{"compound": "ReMoV2", "space_group": "F-43m", "method": "PBEsol", "mean density of states in a window of roughly ±0.2 eV centred on E_F [states/eV per atom]": 0.479, "avg. Fermi velocity v_F [10⁵ m/s]": 5.765}
{"compound": "GaRh2Hf", "space_group": "I4/mmm", "method": "LAK", "mean density of states in a window of roughly ±0.2 eV centred on E_F [states/eV per atom]": 0.254, "avg. Fermi velocity v_F [10⁵ m/s]": 7.431}
{"compound": "V2Ti2C3N", "space_group": "Cmmm", "method": "HSE06", "mean density of states in a window of roughly ±0.2 eV centred on E_F [states/eV per atom]": 0.296}
{"compound": "KNa2Hg3SbP", "space_group": "R3m", "method": "r2SCAN", "mean density of states in a window of roughly ±0.2 eV centred on E_F [states/eV per atom]": 0.375}
{"compound": "Ga2NAs", "space_group": "P3m1", "method": "PBEsol", "mean density of states in a window of roughly ±0.2 eV centred on E_F [states/eV per atom]": 0.139, "Drude plasma energy ħω_p averaged over directions [eV]": 2.633, "Drude ħω_p (ab-plane component) [eV]": 2.917, "directionally averaged resistivity–mean free path product [10⁻¹⁶ Ω m²]": 41.50, "in-plane ρλ product [10⁻¹⁶ Ω m²]": 33.69}
{"compound": "CaZnAg4", "space_group": "F-43m", "system": "on the lattice of CaMgAg4", "method": "r2SCAN-L", "mean density of states in a window of roughly ±0.2 eV centred on E_F [states/eV per atom]": 0.477}
{"compound": "Sn2TiSe6", "space_group": "C2/m", "system": "-3.6% uniaxial strain along [010]", "method": "LDA", "mean density of states in a window of roughly ±0.2 eV centred on E_F [states/eV per atom]": 0.288, "energy relative to the unstrained structure [meV atom⁻¹]": 6.716, "applied uniaxial stress (σ > 0 for tension) [GPa]": -2.743}
{"compound": "CoRh", "space_group": "Amm2", "method": "HSE12", "remark": "doubtful: the cell isn't fully relaxed", "mean density of states in a window of roughly ±0.2 eV centred on E_F [states/eV per atom]": 0.302, "spin polarisation near the Fermi level [%]": -44.56, "largest on-site spin moment [μ_B]": 2.461}